Crystal	System	Functional	Remark	Result
interstitial F near the a-Al<sub>2</sub>O<sub>3</sub>/a-InGaZn<sub>4</sub>O<sub>7</sub> interface	0.1 Å into the amorphous Al2O3 from interface 1, bonded to 1 Al + 1 Zn at charge +1, bonded to 2 Al at charge -1	DFT (r2SCAN)	one site in one model; one charge is only metastable; the glass itself may hold the carrier; includes a wider rearrangement of the stack; involves a charge at which the stack's own anions bond to each other; the defect moves or rebonds away from this site; not converged with the cell's size; the same calculation in HSE06 missed its lab check	ε(+1/0) − E<sub>VBM</sub>, a-InGaZn<sub>4</sub>O<sub>7</sub> -0.34 eV; ε(+1/-1) − E<sub>VBM</sub>, a-InGaZn<sub>4</sub>O<sub>7</sub> -0.13 eV
N replacing O near the interface of an amorphous HfO<sub>2</sub> layer on amorphous InGaZn<sub>4</sub>O<sub>7</sub>	0.2 Å into the amorphous InGaZn4O7 from interface 2, at a site bonded to 2 Hf + 1 Zn	DFT (r2SCAN)	one site in one model; one charge is only metastable; the glass itself may hold the carrier; the same calculation in HSE06 missed its lab check	ε(+1/0) − E<sub>VBM</sub>, a-InGaZn<sub>4</sub>O<sub>7</sub> 1.44 eV; ε(0/-1) − E<sub>VBM</sub>, a-InGaZn<sub>4</sub>O<sub>7</sub> 1.79 eV